Calculated properties

HSE06+D3(BJ) gives triclinic ordered Si0.25Ge0.75S2 (P1, #1) (remark: doubtful: it includes the strain energy of another functional's geometry) an energy of mixing ΔE_mix (reference states: SiS2 and GeS2, both in space group P21/c) of 0.705 meV/atom.